CsRbIrCl4Br2 (space group I-4m2), biaxial ε∥ = +2.4%, (001) plane | PBEsol | net magnetic moment μ 0.11 Bohr magnetons per atom
NiAg2CuO4 (space group P2/m) | CHGNet 0.3.0 (machine-learned potential) | lowest zone-center optical phonon frequency (negative if imaginary) 60.54 cm-1